As4 Hf1 Pd4 Zr2 (Pm, #6) was studied in TPSS, where its reflectance R at λ = 589 nm equals 51.83 %, its refractive index at a wavelength of 589 nm equals 3.697, its extinction coefficient at 589 nm equals 2.939, its refractive index at a wavelength of 193 nm equals 1.907 and its extinction coefficient at 193 nm equals 2.028.